Simulation summary

monoclinic SrMn3(P2O7)2 [P2_1/c, no. 14]; r2SCAN+U and HSE06; ε(0): 8